Calculated properties

r²SCAN ΔSCF on r²SCAN+rVV10 geometries predicts that a surface Hf atom (bonded to 3 O and 4 F, and to N of the adsorbate; 2.1 Å below the adsorbate-free surface's top heavy atom) beside intact adsorbed NH3 on surface-fluorinated (-111)-oriented monoclinic HfO2 (fluorine areal density 18.3 nm⁻²) (surface coverage 0.76 nm⁻²) (remark: its lab check passed, but had no case like this; the surface is metastable, as it has a lower form; its calibration, in a metal, may not carry over; a bond of the surface opens; less sure for a transition metal in a compound) has a BE(Hf 4f7/2) relative to E_vac of the surface prior to adsorption (single-line experimental calibration) of 24.83 eV.